Crystal, Symmetry, Method, Result
SrRh, "R-3m, rhombohedral", r²SCAN+rVV10, Rh–Rh nearest-neighbor distance 2.48 Å; distance between the nearest strontium and rhodium atoms 3.20 Å
LuNi2O4, Fd-3m, r²SCAN, distance between the nearest nickel and oxygen atoms 2.02 Å; distance between the nearest lutetium and oxygen atoms 2.08 Å
tetragonal YOF, -, r²SCAN, distance between the nearest yttrium and oxygen atoms 2.24 Å; distance between the nearest yttrium and fluorine atoms 2.48 Å
Sr₆ScCr(BO₃)₆, "R-3, rhombohedral", r²SCAN+U, distance between the nearest boron and oxygen atoms 1.36 Å; distance between the nearest chromium and oxygen atoms 1.99 Å; distance between the nearest scandium and oxygen atoms 2.13 Å; distance between the nearest strontium and oxygen atoms 2.54 Å
TlAcI, "P-3m1, trigonal", r²SCAN+rVV10, Tl–Tl nearest-neighbor distance 2.98 Å; distance between the nearest thallium and actinium atoms 3.28 Å; distance between the nearest actinium and iodine atoms 3.43 Å
BaTeO₃, "P2₁/m, monoclinic", r²SCAN, distance between the nearest tellurium and oxygen atoms 1.87 Å; distance between the nearest barium and oxygen atoms 2.76 Å
CuAlTeSe, "I2₁2₁2₁, orthorhombic", r²SCAN, distance between the nearest aluminum and selenium atoms 2.44 Å; distance between the nearest copper and selenium atoms 2.46 Å; distance between the nearest copper and tellurium atoms 2.56 Å
LaYO₃, "Ibca, orthorhombic", r²SCAN, distance between the nearest yttrium and oxygen atoms 2.25 Å; distance between the nearest lanthanum and oxygen atoms 2.37 Å